DFT results

C₄H₆O₃ (space group P2₁/c) by r2SCAN+rVV10 -> energy of the self-trapped hole level above the valence band maximum 4.62 eV, hole self-trapping energy 1.181 eV
Zr₃SnO₈ (space group P4̄3m) by DFT (r2SCAN) -> energy of the self-trapped hole level above the valence band maximum 1.83 eV, hole self-trapping energy 0.70 eV
α-CuAlCl₄ by DFT (r2SCAN) -> energy of the self-trapped hole level above the valence band maximum 0.68 eV, hole self-trapping energy 0.26 eV
CdTi2O5 (space group Cmcm) by DFT (r2SCAN) -> energy of the self-trapped hole level above the valence band maximum 1.71 eV, hole self-trapping energy 0.522 eV
CdGe2O5 (space group P-1) by DFT (r2SCAN) -> energy of the self-trapped hole level above the valence band maximum 1.92 eV, hole self-trapping energy 0.78 eV
BaCa2O3 (space group P-3m1) by DFT (r2SCAN) -> energy of the self-trapped hole level above the valence band maximum 1.32 eV, hole self-trapping energy 0.414 eV
γ-In₂Se₃ by r2SCAN+rVV10 -> energy of the self-trapped hole level above the valence band maximum 0.51 eV, hole self-trapping energy 0.082 eV
SrSnS₃ (space group Pnma) by DFT (r2SCAN) -> energy of the self-trapped hole level above the valence band maximum 0.40 eV, hole self-trapping energy 0.13 eV
ordered Hf₀.₂₅Zr₀.₇₅O₂ (space group P1) by DFT (r2SCAN) -> energy of the self-trapped hole level above the valence band maximum 1.48 eV, hole self-trapping energy 0.471 eV
Cs₂LiNbO₄ (space group Cmc2₁) by DFT (r2SCAN) -> energy of the self-trapped hole level above the valence band maximum 1.43 eV, hole self-trapping energy 0.58 eV
La3Ga5O12 (space group Ia-3d) by DFT (r2SCAN) -> energy of the self-trapped hole level above the valence band maximum 1.47 eV, hole self-trapping energy 0.423 eV
SrTeO₄ (space group Pbcn) by DFT (r2SCAN) -> energy of the self-trapped hole level above the valence band maximum 2.58 eV, hole self-trapping energy 1.047 eV